* zinc-blende GaP in F-43m, interstitial O: DD-RSH-CAM (remark: a further charge may be stable; a charge may not be stable; a lower state may be missing; this method missed its lab check) highest stable charge state 0.00 e, lowest charge state that is stable -2 e
* IGZO in R3m, No. 160, Bi incorporated on the Zn sublattice (Bi(Zn)): r²SCAN with HSE06 band edges (remark: a further charge may be stable) highest stable charge state 3 e, lowest charge state that is stable 0.00 e
* Zn2SnO4 in P4122, Si on Zn's site, on the 4c site with 4 O neighbours at a mean 1.99 Å: DD-RSH-CAM (remark: a further charge may be stable) highest stable charge state 2 e, lowest charge state that is stable 0.00 e
* zinc blende GeSi in F-43m, No. 216, Pd incorporated on the Si sublattice (Pd(Si)): DD-RSH-CAM (remark: a further charge may be stable) highest stable charge state 0.00 e, lowest charge state that is stable -1 e
* carbon in Fd-3m, No. 227, K on a lattice site (K(C)): hybrid DFT (HSE06) (remark: a further charge may be stable) highest stable charge state 1 e, lowest charge state that is stable -2 e
* 2H-tungsten(IV) selenide, Au incorporated on the W sublattice (Au(W)): hybrid DFT (HSE06) highest stable charge state 1 e
* GeAsSe in Pnna, interstitial C: DD-RSH-CAM (remark: a lower state may be missing; a further charge may be stable; this method missed its lab check) highest stable charge state 1 e, lowest charge state that is stable -2 e
* rhombohedral germanium(II) telluride, Si incorporated on the Te sublattice (Si(Te)): r²SCAN+rVV10 with HSE06 band edges (remark: a further charge may be stable; this method missed its lab check) highest stable charge state 0.00 e, lowest charge state that is stable -2 e